Crystal & System & Theory & Remark & Result \\
\hline
ZnSnO$_3$ with an amorphous structure & reaction Zn-O + H2O → Zn-OH + H-O of one molecule with one Zn-O bond, one representative bond of length 1.99 Å between the attacked Zn (bound to 4 O) and the departing O (bound to 4 Zn, at 90°, 109° and 113° to the bond) & r2SCAN on r2SCAN+rVV10 geometries & barely checked against measurements; a learned potential made the glass; other bonds change too; probably about 0.2 eV too low, to judge by coupled cluster on molecules; the search is unsure in glasses with a metal; includes the molecule's move from another atom, where it may react more easily & barrier height from the molecule's lowest-energy configuration adjacent to the bond 2.01 eV \\
(0001) surface of β-Si$_3$N$_4$ covered with NH$_2$ (6.0 nm⁻²) and NH (6.0 nm⁻²) & reaction N-H* + N-B(NH2)2* → (N)2B(NH2)* + NH3 (condensation; following N-H* + BCl3 → N-BCl2* + HCl and then N-BCl2* + NH3 → N-BCl(NH2)* + HCl and then N-BCl(NH2)* + NH3 → N-B(NH2)2* + HCl; the grafted B is bonded to one NH of the surface), simulation box cross-sectional area: 1.50 nm2 & rev-vdW-DF2//r2SCAN+rVV10 & not checked against measurements; a higher saddle may lie on the way; the saddle covers only part of the step & barrier height ΔE‡ 1.52 eV; reverse barrier from the adsorbed products 0.38 eV \\
OH-terminated α-cristobalite SiO$_2$(101) with 4.9 OH nm⁻² as single silanols & reaction O-SnBr3* + NH3 → O-SnBr2(NH2)* + HBr (co-reactant's ligand exchange; following O-H* + SnBr4 → O-SnBr3* + HBr; the grafted Sn is bonded to one O of the surface), simulation box cross-sectional area: 1.63 nm2 & HSE06-D3(BJ)//r2SCAN+rVV10 with a ωB97M-V cluster correction & r2SCAN+rVV10 missed its lab check on barriers & energy barrier relative to the adsorbed reactants 1.64 eV; transition state energy E$_{TS}$ referenced to the non-interacting reactants 0.43 eV; reverse barrier from the adsorbed products 0.07 eV; overall barrier E$_b$ (biggest climb from any state to a downstream state, up to and including desorption) 1.95 eV \\
Si(111), with one F on each top Si atom & etch step (*Si)SiF3 + Br(g) → *Si• + SiBrF3(g) (Br• breaking the last Si-Si back bond; once the site has reacted with 2 F2), 1.15 nm² cell & rev-vdW-DF2//r2SCAN+rVV10 & r2SCAN+rVV10 missed its lab check on barriers; an adsorbed atom starts beneath the surface; semilocal DFT tends to lower or remove radicals' barriers & activation barrier relative to the adsorbed state 0.19 eV; reverse barrier from the adsorbed products 2.52 eV; largest cumulative energy rise from any state to a later one on the reaction and desorption pathway 0.32 eV \\
(110)-oriented InP with a clean surface & etch step CHF3(g) → CHF2 (on 1 P) + F (on 1 In) (CHF3 breaking its C-F bond), periodic surface cell, 1.47 nm² in area & r2SCAN+rVV10 & not checked against measurements & activation barrier relative to the adsorbed state 1.21 eV; apparent activation barrier relative to the separated reactants 0.85 eV; reverse activation energy 1.67 eV; max_(i<j) (E$_j$ − E$_i$) along the reaction path 1.21 eV \\
SH,H-co-terminated Ge(100)-(2×1), one SH and one H per dimer, with same-side placement of every SH in the row & etch step (*Ge)2(*GeH)Ge(SH) + H2O(g) + H2O(g) → (*Ge)2(*GeH)Ge(OH) + H2O(g) + H2S(g) (H2O replacing SH, with a second H2O as the proton's relay), site Ge, bonds at the start: S 2.26 Å, Ge 2.45 Å, Ge 2.46 Å, Ge 2.50 Å, 1.28 nm² cell & ωB97M-V//r2SCAN+rVV10 & r2SCAN+rVV10 missed its lab check on barriers & activation barrier relative to the adsorbed state 1.57 eV; apparent activation barrier relative to the separated reactants 0.55 eV; reverse barrier from the adsorbed products 0.26 eV; largest cumulative energy rise from any state to a later one on the reaction and desorption pathway 1.57 eV \\
fluorinated α-phase Al$_2$O$_3$(0001) with 10.2 F per square nanometre & ligand transfer F* + HI → I* + HF, which hands I to a top Al atom (originally bonded to 2 O and 2 F), periodic surface cell, 1.37 nm² in area & r2SCAN+rVV10 & this method missed its lab check on barriers; a lower path may exist; the starting site has a lower form & activation barrier relative to the adsorbed state 0.44 eV; apparent activation barrier relative to the separated reactants 0.10 eV; reverse barrier from the adsorbed products 0.06 eV \\
diamond(111), with one H on each top C atom & etch step (*C)3CH + CF3(g) → (*C)3C• + CHF3(g) (CF3• taking H), 0.88 nm² cell & HSE06-D3(BJ)//r2SCAN+rVV10 with a ωB97M-V cluster correction & r2SCAN+rVV10 missed its lab check on barriers; semilocal DFT tends to lower or remove radicals' barriers & activation barrier relative to the adsorbed reactants 0.38 eV; transition state energy E$_{TS}$ referenced to the free reactants 0.23 eV; reverse barrier from the adsorbed products 0.74 eV; max(E$_{later}$ − E$_{earlier}$) over all pairs of states on the reaction pathway, desorption included 0.38 eV \\
a-Si$_2$N$_2$O slab carrying 1.7 NH$_2$, 3.4 OH and 3.4 NH per nm² of surface & etch step (*O)Si(OH)3 + H2O(g) + H2O(g) → *OH + H2O(g) + Si(OH)4(g) (H2O breaking the last Si-O back bond, with a second H2O as the proton's relay; once the site has reacted with 2 H2O), Si site with initial Si-O bond lengths of 1.62, 1.62, 1.63 and 1.63 Å, cleavage of the 1.62 Å bond, 1.18 nm² surface cell & RPBE//r2SCAN+rVV10 & r2SCAN+rVV10 missed its lab check on barriers; a higher saddle may lie on the way; its edge-sharing tetrahedra may be unusually reactive; one patch of a glass that a learned potential made; one site of one small amorphous model; the surface is metastable, as it has a lower form & activation barrier relative to the adsorbed reactants 1.31 eV; transition state energy E$_{TS}$ referenced to the free reactants 0.87 eV; reverse barrier from the adsorbed products 1.16 eV; max(E$_{later}$ − E$_{earlier}$) over all pairs of states on the reaction pathway, desorption included 1.31 eV \\
clean InN(000-1)-2×2 with In adatoms & reaction NH3(g) → NH2* + H* (dissociative adsorption; NH2 goes to the In adatom and H to the N rest atom) at an adatom and the nearest rest atom (bare In and bare N), 1.30 nm² cell & rev-vdW-DF2//r2SCAN+rVV10 & r2SCAN+rVV10 missed its lab check on barriers & activation barrier relative to the adsorbed state 0.12 eV; relative energy of the transition state (zero = separated reactants) -0.89 eV; reverse activation energy 1.28 eV \\
4H-SiC(000-1), with one H on each top C atom & etch step (*Si)3CH + NF2(g) → (*Si)3C• + NHF2(g) (NF2• taking H), 0.98 nm² cell & RPBE//r2SCAN+rVV10 & r2SCAN+rVV10 missed its lab check on barriers; on the hexagonally stacked one of this polytype's two terraces; semilocal DFT tends to lower or remove radicals' barriers & activation barrier relative to the adsorbed reactants 0.92 eV; transition state energy E$_{TS}$ referenced to the free reactants 0.96 eV; max(E$_{later}$ − E$_{earlier}$) over all pairs of states on the reaction pathway, desorption included 1.06 eV \\
(2×1) Si$_{0.5}$Ge$_{0.5}$(100) with one hydrogen atom chemisorbed on each atom of the surface dimers & etch step (*Ge)(*Si)GeF2 + HF(g) → (*Ge)GeF3 + *SiH (HF breaking the Ge-Si back bond; once the site has reacted with 1 HF), at the Ge coordinated before reaction to two F (1.75, 1.77 Å), one Si (2.39 Å) and one Ge (2.43 Å), the 2.39 Å bond breaking, 1.22 nm² cell & rev-vdW-DF2//r2SCAN+rVV10 & r2SCAN+rVV10 missed its lab check on barriers; one random arrangement of the alloy & activation barrier relative to the adsorbed reactants 1.82 eV; transition state energy E$_{TS}$ referenced to the free reactants 1.44 eV; reverse activation energy 1.65 eV \\
La$_2$Si$_2$O$_7$ with an amorphous structure & reaction Si-O + H2S → Si-SH + H-O of one molecule with one Si-O bond, at one typical bond & r2SCAN on r2SCAN+rVV10 geometries & barely checked against measurements; a learned potential made the glass; probably about 0.2 eV too low, to judge by coupled cluster on molecules; the search is unsure in glasses with a metal; many such bonds gave no path; a higher saddle may lie on the way; includes the molecule's move from another atom, where it may react more easily & barrier height from the molecule's lowest-energy configuration adjacent to the bond 1.04 eV \\
clean InSb (110) & reaction AsH2C(CH3)3(g) → AsHC(CH3)3* + H* (dissociative adsorption; AsHC(CH3)3 goes to the In atom and H to the Sb atom) at two bonded surface atoms (bare In and bare Sb), slab model with a 1.80 nm² lateral cell & RPBE//r2SCAN+rVV10 & r2SCAN+rVV10 missed its lab check on barriers & activation barrier relative to the adsorbed state 1.23 eV; relative energy of the transition state (zero = separated reactants) 1.18 eV; reverse activation energy 0.94 eV \\
(110)-oriented RuO$_2$ with a clean surface & etch step CF4(g) → CF3 (on 1 Ru) + F (on 1 Ru), where the CF3 is held only through its F, with no bond from its C to the surface (CF4 breaking its C-F bond), periodic surface cell, 1.18 nm² in area & RPBE//r2SCAN+rVV10 & not checked against measurements; its electronic state is in doubt; r2SCAN+rVV10's magnetism here may be an artefact & activation barrier relative to the adsorbed state 1.61 eV; apparent activation barrier relative to the separated reactants 1.91 eV; max_(i<j) (E$_j$ − E$_i$) along the reaction path 1.91 eV \\
fluorine-terminated m-HfO$_2$(-111) with a F surface density of 18.3 nm⁻² & etch step *HfF4 + *O + HF(g) + HF(g) → *HfF4-F + *O-H + HF(g) (HF splitting its H-F bond over HfF4 and O, with a second HF as the proton's relay), starting geometry around one Hf atom: Hf-O bonds of 1.96, 1.98, 2.22 Å, Hf-F bonds of 2.01, 2.05, 2.14, 2.34 Å, in a cell of 1.31 nm² & rev-vdW-DF2//r2SCAN+rVV10 & not checked against measurements; the surface is metastable, as it has a lower form & activation barrier relative to the adsorbed state 1.32 eV; apparent activation barrier relative to the separated reactants 0.24 eV \\
clean AlAs(110) & reaction As(CH3)3(g) → As(CH3)2* + CH3* (dissociative adsorption; As(CH3)2 goes to the As atom and CH3 to the Al atom) at two bonded surface atoms (bare Al and bare As), 1.36 nm² cell & RPBE//r2SCAN+rVV10 & r2SCAN+rVV10 missed its lab check on barriers & energy barrier relative to the adsorbed reactants 1.99 eV; transition state energy E$_{TS}$ referenced to the non-interacting reactants 1.57 eV; reverse activation energy 1.62 eV \\
hydroxylated ZrO$_2$ (monoclinic) (-111), 4.5 bridging OH/nm^2 & reaction O-H* + Ta(NtBu)(NEt2)3 → O-Ta(NtBu)(NEt2)2* + HNEt2 (first ligand exchange), slab model with a 1.33 nm² lateral cell & RPBE//r2SCAN+rVV10 & r2SCAN+rVV10 missed its lab check on barriers; a barrierless path may exist & activation barrier relative to the adsorbed state -0.06 eV; relative energy of the transition state (zero = separated reactants) 1.98 eV; reverse barrier from the adsorbed products 0.92 eV; max(E$_j$ − E$_i$) over all states i and later states j of the reaction path, including the desorbed state 2.04 eV \\
clean Pt(111) & reaction F* + H* → HF (ligand's removal by adsorbed hydrogen; following HF → F* + H*), slab model with a 1.07 nm² lateral cell & RPBE//r2SCAN+rVV10 & not checked against measurements; its electronic state is in doubt & forward reaction barrier, E$_a$,fwd 0.28 eV; reverse barrier from the adsorbed products 0.98 eV \\
(10-10)-oriented AlN surface, otherwise free of adsorbates & reaction SiH3* → SiH2* + H* (decomposition of an adsorbed fragment; the group's H moves to a surface Al atom that is three or more bonds from its site, and its Si atom bonds to a surface N atom that is two bonds from its site) at two bonded surface atoms (Al-H and N-SiH3), simulation box cross-sectional area: 1.23 nm2 & rev-vdW-DF2//r2SCAN+rVV10 & r2SCAN+rVV10 missed its lab check on barriers & barrier height ΔE‡ 1.15 eV; reverse activation energy 0.22 eV \\
SnF$_4$(001) slab & ligand transfer F* + TiCl4 → Cl* + TiFCl3, which hands Cl to a top Sn atom (originally bonded to 6 F; already with 2 Cl in place of as many F), periodic surface cell, 1.65 nm² in area & r2SCAN+rVV10 & this method missed its lab check on barriers; a higher saddle may lie on the way; a lower path may exist & activation barrier relative to the adsorbed state 0.89 eV; apparent activation barrier relative to the separated reactants 0.46 eV; reverse barrier from the adsorbed products 0.59 eV; largest cumulative energy rise from any state to a later one on the reaction and desorption pathway 0.89 eV \\
otherwise clean GaN(11-20) & reaction Cl* + H* → HCl(g) (recombinative desorption) at two bonded surface atoms (Ga-Cl and N-H), 1.14 nm² cell & rev-vdW-DF2//r2SCAN+rVV10 & r2SCAN+rVV10 missed its lab check on barriers; other bonds change too; the saddle covers only part of the step & forward reaction barrier, E$_a$,fwd 1.86 eV; backward barrier from an intermediate 1.91 eV; max(E$_j$ − E$_i$) over all states i and later states j of the reaction path, including the desorbed state 2.22 eV \\
clean W(110) & reaction O2 → O* + O* (dissociative adsorption), slab model with a 1.13 nm² lateral cell & r2SCAN+rVV10 & this method missed its lab check on barriers; no saddle was found & activation energy from the start of the reaction path 0.00 eV \\
ZnF$_2$(110) slab & ligand transfer F* + BBr3 → Br* + BFBr2, which hands Br to a top Zn atom (originally bonded to 5 F), periodic surface cell, 1.65 nm² in area & r2SCAN+rVV10 & this method missed its lab check on barriers; a higher saddle may lie on the way; a lower path may exist & activation barrier relative to the adsorbed state 0.39 eV; apparent activation barrier relative to the separated reactants -1.19 eV; reverse barrier from the adsorbed products 0.09 eV \\
clean Si$_{0.75}$Ge$_{0.25}$(001)-(2×1) strained to Si (−1.0%) & reaction Bi (adatom) + Si (top layer) → Bi (top layer) + Si (adatom) (an adatom's exchange into the top layer), slab model with a 2.36 nm² lateral cell & rev-vdW-DF2//r2SCAN+rVV10 & not checked against measurements; one random arrangement of the alloy & forward reaction barrier, E$_a$,fwd 1.01 eV; reverse activation energy 1.17 eV \\
bare (10-10) surface of wurtzite ZnO & reaction Ta(NMe2)5 → Ta(NMe2)4* + NMe2* (dissociative adsorption), slab model with a 1.34 nm² lateral cell & HSE06-D3(BJ)//r2SCAN+rVV10 & r2SCAN+rVV10 missed its lab check on barriers; a lower path may exist; crowded by its periodic images & activation barrier relative to the adsorbed state 0.52 eV; relative energy of the transition state (zero = separated reactants) -1.89 eV; reverse activation energy 1.12 eV; ΔE‡_overall, largest rise from any state to a subsequent one 0.52 eV \\
bare MgO(100) & ligand transfer O* + PCl3 → O-PCl2* + Cl*, which hands Cl to a top Mg atom (originally bonded to 5 O), 1.41 nm² cell & ωB97M-V//r2SCAN+rVV10 & not checked against measurements; a higher saddle may lie on the way; the saddle covers only a later part of the step; the saddle may be that of another motion & activation barrier relative to the adsorbed state 0.45 eV; apparent activation barrier relative to the separated reactants -1.09 eV \\
α-AlF$_3$(11-20) surface & ligand transfer F* + SiCl2(CH3)2 → Cl* + SiFCl(CH3)2, which hands Cl to a top Al atom (originally bonded to 5 F), periodic surface cell, 1.39 nm² in area & r2SCAN+rVV10 & this method missed its lab check on barriers & activation barrier relative to the adsorbed state 0.53 eV; apparent activation barrier relative to the separated reactants -0.65 eV; reverse barrier from the adsorbed products 0.47 eV \\
hydroxylated In$_2$O$_3$(111) (bixbyite) carrying 3.4 bridging OH groups per nm² & etch step *In + *OH + HF(g) + HF(g) → *In-F + HF(g) + H2O(g) (HF turning OH into H2O, with a second HF as the proton's relay), simulation box with 1.78 nm² in-plane area & r2SCAN+rVV10 & not checked against measurements; a barrierless path may exist; a higher saddle may lie on the way; the saddle covers only a later part of the step; the saddle may be that of another motion & activation energy relative to the start of the reaction path 0.09 eV; transition state energy E$_{TS}$ referenced to the free reactants -2.37 eV \\